First-principles data

Q: What does r2SCAN give for In8CuCoNi2 (P422) (keeping the Ni2AgCuIn8 lattice)?
A: The B0 is 59 GPa.

Task: estimate the PBEsol result for Sn2Pd6Sc (P-62m).
Answer: B0 150 GPa

Task: estimate the MACE-MPA-0 (machine-learned potential) result for CrB-type YGe.
Answer: B0 77 GPa

Task: estimate the PET-OMat-S (machine-learned potential) result for In4AlAs5 (Cm).
Answer: B0 51 GPa

Task: estimate the MACE-MPA-0 (machine-learned potential) result for Cr2Mo3HfN6 (P3m1).
Answer: B0 331 GPa

Q: What does SevenNet-0 (machine-learned potential) give for Pb3Ge2O7 (R-3c)?
A: The B0 is 20 GPa.

Q: What does EAM (force field) give for AlMo4W2Ti (R-3m) (R-3m chemical order, 50% hetero-pairs)?
A: The B0 is 204 GPa.

Q: What does PET-OMat-S+D3(BJ) (machine-learned potential) give for MgCaRb2Sb2 (P-4m2) (keeping the Rb2CaMgBi2 lattice)?
A: The B0 is 17 GPa.

Task: estimate the SevenNet-l3i5 (machine-learned potential) result for Li3TeS3F (R3m).
Answer: B0 18 GPa

Q: What does MACE-MPA-0 (machine-learned potential) give for silver indium selenide (Ama2)?
A: The B0 is 41 GPa.
When AgInSe2 (chalcopyrite, I-42d) is measured, the bulk modulus is 42 GPa.

Q: What does SevenNet-0+D3(BJ) (machine-learned potential) give for Sr2Ca2AsBiO (I4mm)?
A: The B0 is 44 GPa.

Task: estimate the MACE-MPA-0 (machine-learned potential) result for PuRbCO5 (P63/mmc).
Answer: B0 34 GPa